Pb3SnS2Te2 in Cm
functional: r²SCAN+rVV10
50th-percentile optical transition energy: 2.628 eV

CeZrS$_{4}$ in P4/nmm, No. 129, SL with (m, n) = (2, 2)
functional: hybrid DFT (HSE06)
50th-percentile optical transition energy: 4.207 eV